amorphous Ga-Zn-O with Ga:Zn = 1:1, Zn atom (bonded to 4 O; 2.80 Å from the defect) at interstitial H (charge +1; as a hydroxyl; nearest metals Ga at 2.4 Å, Zn at 2.7 Å, Ga at 2.8 Å, Zn at 2.8 Å and Ga at 3.4 Å)
functional: DFT-r2SCAN
remark: such values missed their lab check; a learned potential made the glass
C_Q(⁶⁷Zn): -14.1 MHz
quadrupolar asymmetry parameter η_Q: 0.76

amorphous In-Zn oxide (In:Zn = 2:1), Zn atom (bonded to 4 O at 1.93 to 2.03 Å) (the higher in coupling of 2 such), defect-free, quenched sample 4
functional: DFT-r2SCAN
remark: such values missed their lab check; a learned potential made the glass; the sign means little, as η is near 1
C_Q(⁶⁷Zn): 16.8 MHz
quadrupolar asymmetry parameter η_Q: 0.90

amorphous In-Ga-Zn oxide (In:Ga:Zn = 1:2:1), Zn atom (bonded to 3 O; 3.40 Å from the defect) at an O vacancy holding two H (charge 0; as two H on metals; the missing O was bonded to 2 Ga and 1 Zn; nearest metals Zn at 1.7 Å, Ga at 1.9 Å, Ga at 2.1 Å, Ga at 3.1 Å and Zn at 3.3 Å)
functional: HSE06 on r²SCAN geometries
remark: such values missed their lab check; a learned potential made the glass
C_Q(⁶⁷Zn): 55.1 MHz

amorphous In-Zn-O with In:Zn = 1:2, Zn atom (bonded to 4 O; 2.02 Å from the defect) at an O vacancy (charge +2; the missing O was bonded to 4 Zn; nearest metals Zn at 2.0 Å, Zn at 2.4 Å, Zn at 2.8 Å, Zn at 2.8 Å and Zn at 3.1 Å)
functional: LAK on r²SCAN geometries
remark: such values missed their lab check; a learned potential made the glass; includes a lasting rearrangement of the glass
C_Q(⁶⁷Zn): 29.8 MHz

amorphous In-Ga-Zn oxide (In:Ga:Zn = 1:3:6), Zn atom (with a share of the trapped electrons; neighbours O at 1.93, 2.06 and 2.09 Å; nearest metal Ga at 2.47 Å; 1.67 Å from the defect) at an O vacancy holding one H (charge -1; as H on metal; the missing O was bonded to 1 Ga and 3 Zn; nearest metals Zn at 1.7 Å, Ga at 1.8 Å, Zn at 2.1 Å, Zn at 2.1 Å and Ga at 3.4 Å)
functional: LAK on r²SCAN geometries
remark: such values missed their lab check; a learned potential made the glass; it may ionize in a larger cell; metals trap two of the electrons, and in HSE06 such forms are almost never as stable as charge +1
C_Q(⁶⁷Zn): 15.2 MHz
quadrupolar asymmetry parameter η_Q: 0.16

amorphous Ga-Zn-O with Ga:Zn = 2:1, Zn atom (bonded to 4 O at 1.91 to 2.13 Å), quenched structure 6, no defects
functional: DFT-r2SCAN
remark: such values missed their lab check; a learned potential made the glass; the sign means little, as η is near 1
C_Q(⁶⁷Zn): 33.2 MHz
quadrupolar asymmetry parameter η_Q: 0.97

amorphous Ga-Zn-O with Ga:Zn = 1:5, Zn atom (bonded to 4 O at 1.92 to 2.06 Å), quenched structure 5, no defects
functional: DFT-r2SCAN
remark: such values missed their lab check; a learned potential made the glass; the sign means little, as η is near 1
C_Q(⁶⁷Zn): 26.3 MHz
quadrupolar asymmetry parameter η_Q: 0.95

amorphous Ga-Zn-O with Ga:Zn = 1:2, Zn atom (bonded to 4 O at 1.92 to 2.01 Å), quenched structure 7, no defects
functional: HSE06 on r²SCAN geometries
remark: such values missed their lab check; a learned potential made the glass; the sign means little, as η is near 1
C_Q(⁶⁷Zn): -15.5 MHz

amorphous In-Ga-Zn-O (In:Ga:Zn = 2:1:3), Zn atom (bonded to 4 O; 3.69 Å from the defect) at interstitial H (charge -1; as H on metal; nearest metals In at 1.9 Å, In at 2.5 Å, In at 2.5 Å, Zn at 2.5 Å and Ga at 2.7 Å)
functional: LAK on r²SCAN geometries
remark: such values missed their lab check; a learned potential made the glass; usually not the lowest form at this charge; the sign means little, as η is near 1
C_Q(⁶⁷Zn): -22.3 MHz

amorphous-phase InGaZnO₄, Zn atom (bonded to 4 O; 2.45 Å from the defect) at an O vacancy (charge +2; the missing O was bonded to 1 In, 1 Ga and 2 Zn; nearest metals Zn at 1.9 Å, Ga at 2.0 Å, Zn at 2.4 Å, In at 2.5 Å and Ga at 3.2 Å)
functional: DFT-r2SCAN
remark: such values missed their lab check; a learned potential made the glass
C_Q(⁶⁷Zn): -27.5 MHz
quadrupolar asymmetry parameter η_Q: 0.87

amorphous Ga-Zn-O with Ga:Zn = 5:1, Zn atom (bonded to 4 O; 3.24 Å from the defect) at interstitial H (charge -1; as a hydroxyl; nearest metals Ga at 2.5 Å, Ga at 2.8 Å, Ga at 2.8 Å, Ga at 2.8 Å and Zn at 3.2 Å)
functional: LAK on r²SCAN geometries
remark: such values missed their lab check; a learned potential made the glass; metals trap two of the electrons
C_Q(⁶⁷Zn): 25.3 MHz

amorphous In-Zn-O with In:Zn = 1:1, Zn atom (bonded to 6 O; 2.90 Å from the defect) at interstitial H (charge +1; as a hydroxyl; nearest metals Zn at 2.5 Å, Zn at 2.5 Å, Zn at 2.5 Å, In at 2.7 Å and In at 2.8 Å)
functional: DFT-r2SCAN
remark: such values missed their lab check; a learned potential made the glass; includes a lasting rearrangement of the glass; the sign means little, as η is near 1
C_Q(⁶⁷Zn): -9.8 MHz
quadrupolar asymmetry parameter η_Q: 0.98

amorphous In-Ga-Zn-O (In:Ga:Zn = 1:1:4), Zn atom (neighbours O at 1.88, 2.01 and 2.02 Å; H at 1.63 Å; nearest metal Zn at 2.72 Å; 1.63 Å from the defect) at an O vacancy with one H 3.4 Å away (charge -1; as H on metal; the missing O was bonded to 1 Ga and 2 Zn; the metals nearest to the vacant site are Zn at 1.6 Å, Zn at 1.7 Å, Zn at 2.1 Å, Zn at 2.2 Å and Zn at 3.3 Å)
functional: HSE06 on r²SCAN geometries
remark: such values missed their lab check; a learned potential made the glass; it may ionize in a larger cell; metals trap two of the electrons, and in HSE06 such forms are almost never as stable as charge +1; includes a lasting rearrangement of the glass
C_Q(⁶⁷Zn): 18.5 MHz
quadrupolar asymmetry parameter η_Q: 0.80

amorphous In-Zn oxide (In:Zn = 1:5), Zn atom (bonded to 4 O; 2.61 Å from the defect) at interstitial H (charge -1; as H on metal; nearest metals Zn at 1.7 Å, Zn at 1.7 Å, Zn at 2.6 Å, In at 2.6 Å and In at 3.3 Å)
functional: HSE06 on r²SCAN geometries
remark: such values missed their lab check; a learned potential made the glass; usually not the lowest form at this charge
C_Q(⁶⁷Zn): 18.8 MHz

amorphous In-Ga-Zn-O (In:Ga:Zn = 5:1:6), Zn atom (bonded to 4 O; 3.68 Å from the defect) at an O vacancy (charge 0; the missing O was bonded to 4 Zn; nearest metals Zn at 1.6 Å, Zn at 1.6 Å, Zn at 1.7 Å, Zn at 2.1 Å and Ga at 3.5 Å)
functional: HSE06 on r²SCAN geometries
remark: such values missed their lab check; a learned potential made the glass
C_Q(⁶⁷Zn): 22.8 MHz

amorphous In-Ga-Zn-O (In:Ga:Zn = 3:2:1), Zn atom (bonded to 5 O; 3.91 Å from the defect) at an O vacancy holding one H (charge -1; as H on metal; the missing O was bonded to 2 In, 1 Ga and 1 Zn; nearest metals Zn at 1.8 Å, Ga at 2.0 Å, In at 2.2 Å, In at 2.6 Å and In at 3.3 Å)
functional: LAK on r²SCAN geometries
remark: such values missed their lab check; a learned potential made the glass; it may ionize in a larger cell; metals trap two of the electrons, and in HSE06 such forms are almost never as stable as charge +1; includes a lasting rearrangement of the glass
C_Q(⁶⁷Zn): -10.9 MHz

amorphous In-Zn-O with In:Zn = 1:3, Zn atom (bonded to 4 O; 3.25 Å from the defect) at an O vacancy holding one H (charge -1; as H on metal; the missing O was bonded to 1 In and 3 Zn; nearest metals In at 1.5 Å, Zn at 1.8 Å, Zn at 1.9 Å, Zn at 2.2 Å and In at 3.3 Å)
functional: LAK on r²SCAN geometries
remark: such values missed their lab check; a learned potential made the glass; it may ionize in a larger cell; metals trap two of the electrons, and in HSE06 such forms are almost never as stable as charge +1; the sign means little, as η is near 1
C_Q(⁶⁷Zn): -22.0 MHz

amorphous In-Ga-Zn-O (In:Ga:Zn = 1:4:1), Zn atom (bonded to 4 O; 3.25 Å from the defect) at an O vacancy holding one H (charge +1; as H on metal; the missing O was bonded to 1 In, 1 Ga and 1 Zn; nearest metals Ga at 1.9 Å, In at 2.1 Å, Zn at 2.2 Å, Ga at 3.5 Å and Zn at 3.6 Å)
functional: HSE06 on r²SCAN geometries
remark: such values missed their lab check; a learned potential made the glass
C_Q(⁶⁷Zn): -20.2 MHz

amorphous In-Ga-Zn oxide (In:Ga:Zn = 2:1:2), Zn atom (bonded to 4 O; 3.78 Å from the defect) at an O vacancy (charge +2; the missing O was bonded to 2 In and 1 Zn; nearest metals In at 2.3 Å, Zn at 2.6 Å, Zn at 2.8 Å, In at 2.9 Å and Zn at 3.2 Å)
functional: LAK on r²SCAN geometries
remark: such values missed their lab check; a learned potential made the glass
C_Q(⁶⁷Zn): 30.8 MHz

amorphous In-Ga-Zn-O (In:Ga:Zn = 2:1:1), Zn atom (bonded to 4 O; 3.28 Å from the defect) at interstitial H (charge -1; as H on metal; nearest metals In at 1.8 Å, Ga at 1.9 Å, Ga at 2.7 Å, Ga at 3.2 Å and In at 3.2 Å)
functional: LAK on r²SCAN geometries
remark: such values missed their lab check; a learned potential made the glass; the structure isn't a minimum in HSE06; usually not the lowest form at this charge; includes a lasting rearrangement of the glass
C_Q(⁶⁷Zn): 30.0 MHz

amorphous In-Ga-Zn-O (In:Ga:Zn = 4:1:1), Zn atom (bonded to 4 O; 2.66 Å from the defect) at interstitial H (charge -1; as H on metal; nearest metals Ga at 1.6 Å, Zn at 1.8 Å, In at 2.5 Å, Zn at 2.7 Å and Ga at 3.1 Å)
functional: HSE06 on r²SCAN geometries
remark: such values missed their lab check; a learned potential made the glass; usually not the lowest form at this charge; includes a lasting rearrangement of the glass
C_Q(⁶⁷Zn): -21.1 MHz

amorphous In-Ga-Zn-O (In:Ga:Zn = 1:1:2), Zn atom (bonded to 4 O; 2.35 Å from the defect) at an O vacancy with one H 3.1 Å away (charge -1; as H on metal; the missing O was bonded to 1 In, 1 Ga and 2 Zn; the metals nearest to the vacant site are In at 1.7 Å, In at 2.1 Å, Zn at 2.2 Å, Ga at 2.7 Å and Zn at 3.2 Å)
functional: LAK on r²SCAN geometries
remark: such values missed their lab check; a learned potential made the glass; metals trap two of the electrons, and in HSE06 such forms are almost never as stable as charge +1; includes a lasting rearrangement of the glass
C_Q(⁶⁷Zn): 30.3 MHz